Calculated properties

crystal, space group, system, theory, remark, result
single Pd atom on unsupported pristine monolayer hexagonal BN at 2% equibiaxial tensile strain, -, "as adsorbed, periodic sheet model with 72 atoms", r²SCAN+rVV10, -, highest filled level relative to the vacuum (on the atom's side) -4.76 eV; lowest empty level relative to the vacuum (on the atom's side) -2.47 eV
amorphous In-Ga-Zn-O (In:Ga:Zn = 4:1:1), -, "O atom (bonded to 2 In and 1 Ga; to 2 In, 1 Ga and 1 Zn without the defect; 2.61 Å from the defect) at an O vacancy holding one H (charge -1; as H on metal; the missing O was bonded to 2 In, 1 Ga and 1 Zn; nearest metals Zn at 1.8 Å, In at 1.8 Å, Zn at 2.5 Å, In at 2.7 Å and In at 3.5 Å)", DFT-r2SCAN, "not checked against measurements; a learned potential made the glass; it may ionize in a larger cell; metals trap two of the electrons, and in HSE06 such forms are almost never as stable as charge +1; without the cell's charged background, about 0.2 eV higher per unit of positive charge; with the core hole its sign may differ", initial-state O 1s binding-energy shift (relative to its element's mean in the defect-free film) 0.01 eV; initial-state O 1s binding-energy shift (relative to the same atom without the defect) -0.10 eV
adsorbed CH3CHCH3 on the Al-terminated γ-TiAl(110) surface, -, -, rev-vdW-DF2, -, shortest bond from adsorbate C to surface Al 2.04 Å; C-C bond length within the adsorbate 1.53 Å
2H-WSe2, P63/mmc, B on W's site, DD-RSH-CAM, this method missed its lab check on levels, zero phonon line (electron capture at charge 0) 0.93 eV; relaxation energy (electron capture at charge 0) 0.10 eV; mean phonon energy (electron capture at charge 0) 17 meV; lower bound on the Huang Rhys factor (electron capture at charge 0) 5.7; classical barrier to nonradiative capture (electron capture at charge 0) 1.73 eV; emission peak if radiative (electron capture at charge 0) 0.83 eV
gas-phase dissociative ionization e⁻ + Ni(EtCp)2 → Ni(EtCp)⁺ + EtCp + 2 e⁻, -, -, r²SCAN-D4//ωB97X-D3(BJ), not checked against measurements; a ground state's spin is unsure, thermochemical threshold energy at 0 K 10.14 eV
oxygen-vacancy–hydrogen complex near the interface of an amorphous Al2O3 film on amorphous InGaZn4O7, -, "0.1 Å deep in a-Al2O3, measured from interface 1", DFT-HSE06, one site in one model; a nearby site is lower; a lower state of another sort isn't counted; a lower structure may be missing; the passivant doesn't stay bonded at the defect; includes a wider rearrangement of the stack; not checked against measurements, passivation reaction energy (negative if exothermic) exchanging atoms with H2 molecules (Fermi level at mid-gap of amorphous InGaZn4O7) -0.91 eV
tetragonal (P42/nmc) HfO2 with Ta on 12.5% of the cation sites and compensating vacancies on 3.12% of the cation sites, -, "stress-free, one quasi-random Hf27Ta4O64 cell", DFT (LDA), "not checked against measurements; the tetragonal cell is distorted, and is tetragonal only on average", shortest edge of the pseudocubic cell 4.997 Å; middle edge of the pseudocubic cell 5.009 Å; longest edge of the pseudocubic cell 5.119 Å
isolated neutral Ne–V atom pair, -, "lowest-lying state found, measured from the free-atom dissociation limit", scalar-relativistic PBE0, not checked against measurements, interaction energy (2.6 Å apart) 0.090 eV
"Hf(NMe2)4 adsorbed on fluorinated monoclinic HfO2(-111), with 18.3 F per nm²", -, molecularly adsorbed at 0.76 per nm², HSE06-D3//r²SCAN+rVV10, "not checked against measurements; the surface is metastable, as it has a lower form; a bond of the surface opens", adsorption energy (negative if bound) -2.48 eV
Cu in place of one Al atom in the top plane of the Al/Ir-terminated IrAl(110) surface, -, -, rev-vdW-DF2, this method missed its lab check on pure metals, "substitution energy (Cu taken from solid Cu, Al returned to solid Al) 2.17 eV; segregation energy (from the like site 4.4 Å deep, negative if this site is favored) 0.14 eV"
uncovered (110) face of molybdenum, -, "C atom (bonded to 2 C, and to 3 Mo of the surface; one of 2 alike) of intact adsorbed 3-hexyne, θ = 0.89 nm⁻²", PBEsol ΔSCF on r²SCAN+rVV10 geometries, "its lab check passed, but had no case like this", "core-level C 1s binding energy (from the Fermi level, calibrated to one measured line) 284.08 eV"
"SiCl3F/MoSi2(10-11) (hexagonal phase, Si termination)", -, -, rev-vdW-DF2, this method missed its lab check on binding energies, harmonic free energy of adsorption at 10 Pa (200 °C) 0.80 eV; harmonic free energy of adsorption at 10 Pa (300 °C) 1.04 eV; harmonic free energy of adsorption at 10 Pa (400 °C) 1.27 eV